Calculated properties

An Au–Fe defect pair (Au_Si–Fe_i) in silicon (charge +1, spin 1, about Cs symmetry, nucleus: Si with 3 Si at 2.34 to 2.35 Å, 1 Au at 2.48 Å and 1 Fe at 2.85 Å, 2.85 Å from the atom with the most spin) was studied in hybrid DFT (HSE06) (remark: may be spin-contaminated; the isotropic part lacks core polarization), where its isotropic ²⁹Si hyperfine coupling a equals 32.0 MHz and its axial ²⁹Si hyperfine coupling b (A∥ = a + 2b) equals 14.4 MHz.